Calculated properties

GGA-PBEsol run on tetragonal SnZnAu2S4 [I-42m] finished: volume = 22.1 Å³/atom
PET-OMat-S+D3(BJ) (machine-learned potential) run on monoclinic ordered Ga1.5Al0.5O3 [Cm], ε_[010] = -2%, uniaxial finished: volume = 10.3 Å³/atom
r²SCAN run on cubic cadmium zirconate [Pm-3m] finished: volume = 13.8 Å³/atom
MACE-MPA-0+D3(BJ) (machine-learned potential) run on In2GaAlO6 [R3], +1% uniaxial strain along [0001] finished: volume = 10.8 Å³/atom
vdW-DF-C09 run on orthorhombic CuNi [Cmmm] finished: volume = 10.9 Å³/atom
GGA-PBEsol run on cubic WHf3C4 [Pm-3m] finished: volume = 11.6 Å³/atom
GGA-PBE run on Hf2CN [C2/m], R-3m order finished: volume = 12.1 Å³/atom
GGA-PBEsol run on hexagonal AlZr4N3 [P6_3/mmc] finished: volume = 13.9 Å³/atom